First-principles data

Formula  System  Theory  Remark  Segregation energy relative to the most stable bulk Cu site (negative = bound) [eV]
high-Σ asymmetric grain boundary in fcc Cu (Σ75, 52.2°, planes (3 -4 0)/(2 -11 10)) with interstitial O  site ranked 3 of 96 by stability with a machine-learned interatomic potential (1 = most stable), 1.04 solute atoms/nm²  RPBE  not checked against measurements; may depend on the cell's size  -0.96